{"formula": "amorphous InGaZnO₄ quenched at 270 K/ps", "case": "H atom (of a hydroxyl; nearest O at 0.967 and 2.49 Å; its O has Ga at 1.85 Å (which has 4 O), In at 2.21 Å (5 O)) at interstitial H (charge +1; as a hydroxyl; nearest metals Ga at 2.5 Å, In at 2.7 Å, Zn at 3.0 Å, In at 3.2 Å and Ga at 3.6 Å)", "xc": "LAK on r²SCAN geometries", "remark": "such values missed their lab check, which had only other elements; a learned potential made the glass", "quadrupolar coupling C_Q(²H) [MHz]": 0.295, "quadrupolar asymmetry": 0.07}